First-principles data

Calculations on KTlO [C2/m] (uniaxially strained by -2.4% along [010]) with PET-OMat-S (machine-learned potential) yield an energy relative to the unstrained cell of 1.854 meV/atom and a uniaxial stress, positive in tension of -1.030 GPa. With r²SCAN, we obtain for Cd7HgS7Se [R3m] (+2% uniaxial strain along [0001]) an energy relative to the unstrained cell of 2.016 meV/atom and a uniaxial stress, positive in tension of 1.353 GPa. With LDA, we obtain for Ru3Co2 [I4/mmm] (uniaxially strained by +2.4% along [001]) an energy relative to the unstrained cell of 6.499 meV/atom and a uniaxial stress, positive in tension of 7.377 GPa. With SG4, we obtain for InGeP [P3m1] (+1.5% biaxial strain parallel to (0001), zero out-of-plane strain) an energy relative to the unstrained cell of 4.829 meV/atom and a mean in-plane stress, positive in tension of 2.179 GPa. With PET-MAD-S 1.6 (machine-learned potential), we obtain for Y8C2BiPb3 [Amm2] (+1.6% biaxial strain in the (001) plane, other dimensions held) an energy relative to the unstrained cell of 6.876 meV/atom and a mean in-plane stress, positive in tension of 2.520 GPa. With r2SCAN+D3(BJ), we obtain for C10H4Cl5NO2S [P-1] (under uniaxial strain of -3% in the [001] direction, other dimensions fixed) an energy relative to the unstrained cell of 0.918 meV/atom and a uniaxial stress, positive in tension of -0.665 GPa. Calculations on Cd2TaN3 [C2/m] (under uniaxial strain of +2.4% in the [100] direction, other dimensions fixed) with GGA-PBEsol yield an energy relative to the unstrained cell of 6.454 meV/atom and a uniaxial stress, positive in tension of 6.766 GPa. With r2SCAN+rVV10, we obtain for MgTeMoO6 [P2_12_12] ((001)-plane biaxial strain: +2%) an energy relative to the unstrained cell of 6.712 meV/atom and a mean in-plane stress, positive in tension of 4.321 GPa. With MACE-MPA-0 (machine-learned potential), we obtain for Ag4SiGeS6 [P1] (uniaxially strained by +2% along [100]) an energy relative to the unstrained cell of 1.086 meV/atom and a uniaxial stress, positive in tension of 0.784 GPa. With LDA, we obtain for SnMg2F6 [P-62m] (uniaxially strained by -0.5% along [0001]) an energy relative to the unstrained cell of 0.106 meV/atom and a uniaxial stress, positive in tension of -0.392 GPa. Calculations on Al6BAs7 [R3m] ((0001)-plane biaxial strain: +0.75%) with GGA-PBEsol yield an energy relative to the unstrained cell of 1.180 meV/atom and a mean in-plane stress, positive in tension of 1.160 GPa. Calculations on ordered Si0.25Ge0.75 [P3m1] ((0001)-plane biaxial strain: +1.5%) with PET-MAD-S 1.6 (machine-learned potential) yield an energy relative to the unstrained cell of 4.873 meV/atom and a mean in-plane stress, positive in tension of 2.276 GPa. With CHGNet 0.3.0 (machine-learned potential), we obtain for HfAg [P4/nmm] (shear strain of +2.25% between the [100] and [001] directions) an energy relative to the unstrained cell of 1.333 meV/atom and a shear stress of 0.878 GPa. With PET-OMat-S (machine-learned potential), we obtain for Ti2Mo5Co [Pmmm] (uniaxially strained by +1% along [100]) an energy relative to the unstrained cell of 1.100 meV/atom and a uniaxial stress, positive in tension of 2.296 GPa. Calculations on Hf2TaS5Te [P3m1] (+1.6% biaxial strain parallel to (0001), zero out-of-plane strain) with r2SCAN+D3(BJ) (remark: doubtful) yield an energy relative to the unstrained cell of 5.606 meV/atom. Calculations on AgAlSe2 [P-4m2] (+1.5% biaxial strain in the (001) plane) with PET-MAD-S 1.6 (machine-learned potential) yield an energy relative to the unstrained cell of 2.269 meV/atom and a mean in-plane stress, positive in tension of 0.969 GPa. With GGA-PBEsol, we obtain for rock-salt YN [Fm-3m] (+0.8% biaxial strain in the (110) plane) an energy relative to the unstrained cell of 2.161 meV/atom and a mean in-plane stress, positive in tension of 3.024 GPa. Calculations on Si2CP4 [Aea2] (shear strain of +3.6% between the [010] and [100] directions) with PET-MAD-S 1.6 (machine-learned potential) yield an energy relative to the unstrained cell of -0.010 meV/atom and a shear stress of 0.037 GPa. Calculations on CuMnO2 [P-1] (+2% uniaxial strain along [100], other dimensions held) with GGA-PBEsol (remark: doubtful: two programs disagree under PBEsol) yield an energy relative to the unstrained cell of 2.957 meV/atom. With GGA-PBEsol, we obtain for silica (SiO2) [Cc] (+1.5% biaxial strain parallel to (001), zero out-of-plane strain) an energy relative to the unstrained cell of 0.984 meV/atom and a mean in-plane stress, positive in tension of 0.965 GPa. With r²SCAN, we obtain for D019 WCo3 [P63/mmc] (-0.8% biaxial strain in the (10-10) plane) (remark: doubtful) an energy relative to the unstrained cell of 2.249 meV/atom and a mean in-plane stress, positive in tension of -3.742 GPa. With r²SCAN, we obtain for Cu3PSe4 [Pmn21] (+2% uniaxial strain along [100]) an energy relative to the unstrained cell of 1.834 meV/atom and a uniaxial stress, positive in tension of 1.533 GPa. With SevenNet-l3i5 (machine-learned potential), we obtain for CeIrAl4Ga2 [P4/mmm] (+2.25% shear strain between [110] and [001]) an energy relative to the unstrained cell of 0.813 meV/atom and a shear stress of 0.617 GPa. Calculations on Ca2Nb2O7 [C2/m] (+2% biaxial strain in the (001) plane, other dimensions held) with GGA-PBEsol yield an energy relative to the unstrained cell of 7.509 meV/atom and a mean in-plane stress, positive in tension of 3.946 GPa.